Simulation summary

| compound | space group | case | method | remark | total magnetization of the cell [μB] | max. atomic spin moment ms [μB] |
|---|---|---|---|---|---|---|
| Mg4Ca2AsN3 | P1 | Na substituting for Ca (NaCa) (5-fold site), 1-in-6 replacement | DFT-PBE | doubtful | 0.333 | 0.056 |
| Na3SbO4 | P-43n | Ge substituting for Sb (GeSb), 1-in-4 replacement | r²SCAN+rVV10 | - | 1 | 0.196 |